Computed values

## (101)-oriented HfBaN2 surface in P4/nmm, tetragonal, top layer Ba, then N
r2SCAN meta-GGA results
surface energy per unit area: 1.23 J/m²

## (110)-oriented AlGa7O12 surface in P-1, triclinic, top layer Ga3AlO8, then 4 Ga
r2SCAN meta-GGA results
surface energy per unit area: 0.71 J/m²

## (001)-oriented Ag2LaF6 surface in C2/m, monoclinic, top layer Ag, then F
r2SCAN meta-GGA results
surface energy per unit area: 0.33 J/m²

## (110)-oriented zinc-blende BeSe surface, top layer BeSe, then BeSe
r2SCAN meta-GGA results
surface energy per unit area: 0.57 J/m²

## (10-14)-oriented calcite-type AlBO3 surface, top layer O, then AlBO
r2SCAN meta-GGA results
surface energy per unit area: 1.07 J/m²

## CoRuF6 in R-3, (01-12) surface, ending in half a plane of F over 2 F, CoRu, 2 F, 2 F and 2 F
r2SCAN+U results
surface energy per unit area: 0.32 J/m²

## (113)-oriented Mg9CuO10 surface in C2/m, monoclinic, top layer Mg9CuO10, then Mg9CuO10
r2SCAN meta-GGA results
surface energy per unit area: 0.98 J/m²

## α-ZnP2O6 in C2/c, (010) surface, ending in 2 O over Zn
r2SCAN meta-GGA results
surface energy per unit area: 0.86 J/m²